Computed values

## SrAuSb [P6̄m2, hexagonal]
AM05 results
Debye characteristic temperature from elastic data: 203.4 K

## Pt5Cu [Cmmm]
PBEsol results
Debye characteristic temperature from elastic data: 290.2 K

## ordered Hg₀.₂₅Cd₀.₂₅Zn₀.₅Te [P4̄m2, tetragonal]
PBEsol results
Debye characteristic temperature from elastic data: 178.9 K

## RhGaS [Pmn2₁, orthorhombic]
GAM results
Debye characteristic temperature from elastic data: 337.2 K